Computed values

reaction RuCp2* → Ru(cyclo[CCHCHCHCH])(Cp)* + H* on Al-terminated RuAl(100) precovered with 22.3 Ru per nm², surface cell area 1.61 nm²
functional: harmonic transition-state theory on rev-vdW-DF2
remark: this method missed its lab check on clean surfaces' barriers; the barrier may be far too high, as the path may not begin at the reactant's lowest pose; the program warned about an electronic state; the search may have missed a lower arrangement of the layer; may be too fast, as any rise to the separated fragments isn't counted
log10 of the reaction probability per collision from the gas (300 °C): 0.0

the reaction ZnI2* → ZnI* + I* on Mo(110)
functional: RPBE//rev-vdW-DF2
remark: a bond is so stretched that an adsorbate may be little more than its pieces; the barrier may be far too high, as the path may not begin at the reactant's lowest pose; the path may not begin at the reactant's pose; no saddle, as the path falls straight to the products
energy of the proposed path's top above the adsorbed reactant: 0.32 eV

gas-phase dissociation GeCl2(NCMe) → GeCl2 + MeCN, NCMe: acetonitrile
functional: B2GP-PLYP-D3(BJ)//ωB97X-D3(BJ)
remark: not checked against measurements
bond dissociation energy at 0 K: 0.50 eV

gallium(III) oxide (space group C2/m, No. 12), β-Ga2O3 structure, b < c < a, β = 104°, uniaxial tensile stress along [10-1]
functional: r²SCAN
stiffness of the softest long-wavelength acoustic wave (at 7.5% tensile strain): 31.4 GPa
stiffness of the softest long-wavelength acoustic wave (at 8.8% tensile strain): 24.9 GPa

a-HfO2 with a surface OH coverage of 6.7 per nm², reaction HfCl4 → HfCl3* + Cl* at a full inhibitor layer of HCOOH (bound by HCOOH + OH* → CHO2* + H2O; 6.7 per nm²), less one molecule per cell,, lateral cell area 1.19 nm², under 10 Pa of gas
functional: transition-state theory on rev-vdW-DF2//r2SCAN+rVV10
remark: not checked against measurements; from a constrained structure, not a true saddle; one patch of a glass that a learned potential made; other bonds change too; the product can fall back, so it assumes a further step that takes 1 s; with estimated vibrations
log10 of the net rate per site in s⁻¹, ignoring competing reactions (150 °C): -3.2
log10 of the net rate per site in s⁻¹, ignoring competing reactions (250 °C): -3.0
log10 of the net rate per site in s⁻¹, ignoring competing reactions (350 °C): -4.0

carbon (space group Fd-3m, No. 227), complex of B on a lattice site and a single vacancy, charge -1, spin 1, about C3v symmetry, nucleus: C with 4 C at 1.51 to 1.56 Å, 1.51 Å from the atom with the most spin, mean of 3 alike
functional: DD-PBE0 on HSE06 geometries
isotropic ¹³C hyperfine coupling a: -8.54 MHz
axial ¹³C hyperfine coupling b (A∥ = a + 2b): 0.68 MHz
net spin on the atom (in its Voronoi cell): -0.004 electrons

free-standing SnO2(100) thin film (rutile, P42/mnm, 2 cation layers), unpassivated
functional: r2SCAN+rVV10
remark: not checked against measurements
surface stress along the cell's 3.20 Å edge (positive if tensile): 4.86 N/m
surface stress perpendicular to the cell's 3.20 Å edge (positive if tensile): -0.33 N/m
magnitude of the shear surface stress along the cell's 3.20 Å edge: 0.00 N/m

the reaction TaCl* → Ta* + Cl* on Si-terminated TaSi2(10-12)
functional: rev-vdW-DF2
remark: this method missed its lab check
activation barrier from the adsorbed reactant: 1.61 eV